{"formula": "Fe4Si5Ge3", "sg": "C2", "xc": "AM05", "remark": "doubtful: it includes the strain energy of another functional's geometry", "FeGe2–FeSi2 mixing energy (P42/mnm endmembers as reference) [meV/atom]": 17.31}
{"formula": "orthorhombic TaNbGe (001)", "sg": "Pnma", "case": "film 4.2 angstroms in thickness", "xc": "PBEsol+DMFT", "calculated band gap Eg [eV]": 0.00}